Calculated properties

- NaSn2I3Br2 in Cmcm, neutral vacancy on the Sn sublattice, Sn-rich growth conditions: r²SCAN formation energy E_f 1.7 eV